Computed values

MgBe2N2 [P-3m1, #164] was studied in DFT-r2SCAN, where its net moment equals 0.0 μB/atom.

Within DFT-r2SCAN, a Sc2NiSi(100) slab [P21/m, #11] (ISPIN = 1) is found to have a surface energy of 1.1 J/m2.